trigonal strontium aluminosilicate (space group P3̄) (in the unit cell of BaAl₂Si₂O₈) was studied in GGA-PBEsol, where its calculated smallest direct gap equals 4.695 eV.